DFT results

Task: estimate the AK13 result for Zr at the Li position (Zr_Li) in ferroelectric NbLiO3 in R3c (on 1 of 8 sublattice sites) (remark: doubtful).
Answer: net μ_spin per cell 3.003 μ_B and maximum local spin moment 0.455 μ_B

Q: What does PBEsol+SOC give for a neutral Br vacancy (V_Br) in TlGeSbBr6 in P312 (supercell of 27 atoms)?
A: The net μ_spin per cell is 0.990 μ_B, the maximum local spin moment is 0.284 μ_B and the max. abs. orbital moment on a single atom is 0.024 μ_B.

Q: What does r²SCAN give for neutral interstitial Cu (Cu_i) in RuBaSbO6 in P312 (supercell of 27 atoms)?
A: The net μ_spin per cell is 8 μ_B and the maximum local spin moment is 1.675 μ_B.

Task: estimate the r²SCAN result for Zr substituting for Al in chalcopyrite CuAlS2 in I-42d (1 in 10).
Answer: net μ_spin per cell 1 μ_B and maximum local spin moment 0.548 μ_B

Task: estimate the SOGGA result for neutral Te on the Mn site (Te_Mn) in MnCuRbTe2 in Imm2 (supercell of 30 atoms).
Answer: net μ_spin per cell 5.001 μ_B and maximum local spin moment 3.944 μ_B

Q: What does LDA give for Ta at the W position (Ta_W) (next to 3 S and 3 Se) in ordered WS1.5Se0.5 in P3m1 (25% Ta doping) (remark: doubtful)?
A: The net μ_spin per cell is 0.000 μ_B and the maximum local spin moment is 0.000 μ_B.

Q: What does r²SCAN give for Bi at the Be position (Bi_Be) in B3 BeS (6.25% Bi doping) (remark: doubtful: the moment doesn't fit the electron count, so bands are partly filled on this k-mesh)?
A: The net μ_spin per cell is 0.774 μ_B and the maximum local spin moment is 0.191 μ_B.

Q: What does PBEsol give for Pd at the Cu position (Pd_Cu) (site 2 of 3) in Al6Cu3NiCo2 in Cm (on 1 of 9 sublattice sites) (remark: doubtful)?
A: The net μ_spin per cell is 1.094 μ_B and the maximum local spin moment is 0.233 μ_B.

Task: estimate the r²SCAN result for Ga at the Be position (Ga_Be) in ZnBe3Te4 in P-43m (on 1 of 12 sublattice sites).
Answer: net μ_spin per cell 1 μ_B and maximum local spin moment 0.240 μ_B

Task: estimate the GAM result for neutral Mn on the As site (Mn_As) in Mn2CaNAs in Cmcm (supercell of 30 atoms) (remark: doubtful: the moment doesn't fit the electron count, so bands are partly filled on this k-mesh).
Answer: net μ_spin per cell 5.533 μ_B and maximum local spin moment 3.825 μ_B

Q: What does HISS give for P at the S position (P_S) (next to 1 Hf and 2 V) in a sheet of VHf2S4Te2 (on 1 of 12 sublattice sites)?
A: The net μ_spin per cell is 4.596 μ_B and the maximum local spin moment is 1.808 μ_B.

Q: What does SCAN+rVV10 give for a neutral Ga vacancy (V_Ga) (site 2 of 2) in Ga4CdO7 in C2/c (supercell of 24 atoms)?
A: The net μ_spin per cell is 3 μ_B and the maximum local spin moment is 0.737 μ_B.

Task: estimate the LDA result for a neutral P vacancy (V_P) in Al2GaInP4 in I-4 (supercell of 32 atoms) (remark: doubtful).
Answer: net μ_spin per cell 0.328 μ_B and maximum local spin moment 0.094 μ_B

Q: What does vdW-DF-cx give for Si at the Al position (Si_Al) in AlCu2Mn Heusler alloy (25% Si doping)?
A: The net μ_spin per cell is 13.9 μ_B and the maximum local spin moment is 3.350 μ_B.

Q: What does PBEsol+SOC give for a neutral O vacancy (V_O) (site 1 of 3) in Gd2Si2O7 in C2/m (supercell of 33 atoms) (remark: doubtful)?
A: The net μ_spin per cell is 41.73 μ_B, the maximum local spin moment is 6.741 μ_B and the max. abs. orbital moment on a single atom is 0.016 μ_B.

Task: estimate the PBEsol result for Mn substituting for V in CaV2O5 in Pmmn (1 in 8) (remark: doubtful: the moment doesn't fit the electron count, so bands are partly filled on this k-mesh).
Answer: net μ_spin per cell 3.148 μ_B and maximum local spin moment 2.926 μ_B